First-principles data

Crystal & Symmetry & Case & Method & Remark & Highest-frequency Γ mode without LO–TO splitting [cm⁻¹] \\
\hline
BiSbSeTe$_{2}$ & - & 2D form, +2% in-plane biaxial strain & PBE & without LO-TO splitting & 160 \\
cubic LiRuCd$_{2}$ & Fm$\bar{3}$m & - & PET-OMat-S (machine-learned potential) & without LO-TO splitting & 310 \\
orthorhombic Ag$_{3}$Cu$_{3}$Sn$_{2}$ & Pmm2 & - & PET-MAD-S 1.6 (machine-learned potential) & without LO-TO splitting & 184 \\
trigonal ordered In$_{0.5}$Ga$_{0.5}$N & P3m1 & +1.5% biaxial (10$\bar{1}$0) strain at constant perpendicular cell length & PBE & without LO-TO splitting & 592 \\
Hf2Nb3N5 & R-3m & - & PET-OMAD-S (machine-learned potential) & without LO-TO splitting & 579 \\
Ge2SSe & Pmn21 & - & r2SCAN+rVV10 & without LO-TO splitting & 316 \\
monoclinic TaW$_{2}$Mo$_{2}$ & Cm & - & EAM (force field) & without LO-TO splitting & 243 \\
trigonal PdPtSe$_{2}$ & P$\bar{3}$m1 & - & SevenNet-0 (machine-learned potential) & without LO-TO splitting & 138 \\